compound	symmetry	system	method	remark	result
PtIrW2	P4/mmm	(110)-oriented surface, 7.7 Å film	r2SCAN	-	DOS within ~0.2 eV of E_F 0.708 states/eV per atom
Al5Ru6Nb	Immm	(001)-oriented surface, 6.4 Å film	r2SCAN	-	DOS within ~0.2 eV of E_F 0.716 states/eV per atom
Co4NiIn5	P4/mmm	-	HSE06	-	DOS within ~0.2 eV of E_F 0.384 states/eV per atom; near-E_F spin polarization -46.82 %; maximum local spin moment 1.615 Bohr magnetons
MnYSiN	-	(100) film, about 7 Å thick (on the ordered crystal's own axes)	r2SCAN	-	DOS within ~0.2 eV of E_F 0.302 states/eV per atom; near-E_F spin polarization -3.27 %; maximum local spin moment 3.155 Bohr magnetons
tungsten tetraboride (WB4)	P6_3/mmc	(10-10)-oriented surface, 10.2 Å film	r2SCAN	-	DOS within ~0.2 eV of E_F 0.223 states/eV per atom
YMg5Ca2	I4/mmm	-	r2SCAN	-	DOS within ~0.2 eV of E_F 0.681 states/eV per atom
CoPuC2	Amm2	-	r2SCAN-L	-	DOS within ~0.2 eV of E_F 0.882 states/eV per atom; mean Fermi velocity ⟨v_F⟩ 1.220 10⁵ m/s; near-E_F spin polarization 74.87 %; maximum local spin moment 4.750 Bohr magnetons
AgAuSr	Pnma	(110)-oriented surface, 4.0 Å film	optB88-vdW	-	DOS within ~0.2 eV of E_F 0.236 states/eV per atom
SnTiSe4	C2/m	sheet, 1 layer	TM	-	DOS within ~0.2 eV of E_F 0.217 states/eV per atom
ordered Hf0.5Ti1.5Mn	P4/mmm	-	HSE06	-	DOS within ~0.2 eV of E_F 0.655 states/eV per atom
CaCu2P2	P4/nmm	(100) surface, 4.0 Å film	BEEF-vdW	-	DOS within ~0.2 eV of E_F 0.440 states/eV per atom
trinickel phosphide (Ni3P)	-	(001) film, about 10 Å thick, with Cu for the outermost Ni	HISS	-	DOS within ~0.2 eV of E_F 0.240 states/eV per atom
Zn4Cu4Ca	I4/m	(100)-oriented surface, 8.2 Å film	vdW-DF-cx	-	DOS within ~0.2 eV of E_F 0.329 states/eV per atom
InLa2	Pnma	(010)-oriented surface, 5.5 Å film	PBEsol	-	DOS within ~0.2 eV of E_F 1.478 states/eV per atom
Sc3ZnAl2	P4/mmm	(101) surface, 12.5 Å film	HSE06	-	DOS within ~0.2 eV of E_F 0.528 states/eV per atom
V8Pt	I4/mmm	-	PBEsol	-	DOS within ~0.2 eV of E_F 0.996 states/eV per atom; Hill-averaged shear modulus G_H 70.66 GPa; aggregate Young's modulus Y (VRH) 191.1 GPa; elastic tensor component C11 342.7 GPa; elastic tensor component C12 152.1 GPa; elastic tensor component C13 164.0 GPa
Rh2BaB2	I4/mmm	(101)-oriented surface, 11.0 Å film	rev-vdW-DF2	-	DOS within ~0.2 eV of E_F 0.464 states/eV per atom
Rh2FeHf3	P4/mmm	-	r2SCAN	-	DOS within ~0.2 eV of E_F 0.612 states/eV per atom; near-E_F spin polarization 18.42 %; maximum local spin moment 1.673 Bohr magnetons
AlGd	-	(110) film, about 8 Å thick, with Mg for the outermost Al	LDA	-	DOS within ~0.2 eV of E_F 1.357 states/eV per atom; near-E_F spin polarization -15.80 %; maximum local spin moment 7.033 Bohr magnetons
orthorhombic bismuth manganite	-	(001)-oriented surface, 8.1 Å film	r2SCAN	-	DOS within ~0.2 eV of E_F 0.072 states/eV per atom; near-E_F spin polarization 100 %; maximum local spin moment 3.422 Bohr magnetons
Al3Sc2La	P4/mmm	(110)-oriented surface, 7.3 Å film	r2SCAN	-	DOS within ~0.2 eV of E_F 0.963 states/eV per atom
Ru2PtNiAl4	P4/mmm	(110) surface, 4.3 Å film	HSE12	doubtful	DOS within ~0.2 eV of E_F 0.453 states/eV per atom
AlMoTi2	P4/mmm	(110)-oriented surface, 11.4 Å film	r2SCAN+SOC	-	DOS within ~0.2 eV of E_F 0.923 states/eV per atom
YGeS	P4/nmm	(101)-oriented surface, 17.2 Å film	mBEEF	doubtful	DOS within ~0.2 eV of E_F 0.260 states/eV per atom